[HSEsol] Ba6PdN (R-3): mean density of states in a window of roughly ±0.4 eV centred on E_F = 0.794 states/eV per atom
[HISS] WRh3 (P63/mmc), molybdenum on the tungsten site (MoW), substituted fraction x = 1/6: mean density of states in a window of roughly ±0.4 eV centred on E_F = 0.500 states/eV per atom
[HSE06] PtAu5Cu6 (Immm), neutral copper vacancy (VCu) (next to 6 Au, 4 Cu and 2 Pt), 36-atom supercell: mean density of states in a window of roughly ±0.4 eV centred on E_F = 0.197 states/eV per atom
[optB88-vdW] Sr2Rh4InAs3 (C222): mean density of states in a window of roughly ±0.4 eV centred on E_F = 0.612 states/eV per atom
[r2SCAN] Ta3AlC2 (P63/mmc), lithium on the aluminum site (LiAl), substituted fraction x = 1/8: mean density of states in a window of roughly ±0.4 eV centred on E_F = 0.266 states/eV per atom
[PBEsol] D019 WIr3: mean density of states in a window of roughly ±0.4 eV centred on E_F = 0.548 states/eV per atom
[LDA] Y3Fe4Si4 (I-42m), scandium on the yttrium site (ScY), substituted fraction x = 1/9: mean density of states in a window of roughly ±0.4 eV centred on E_F = 0.863 states/eV per atom
[HSE12s] Ti3Nb2Al2C3 (R-3m): mean density of states in a window of roughly ±0.4 eV centred on E_F = 0.278 states/eV per atom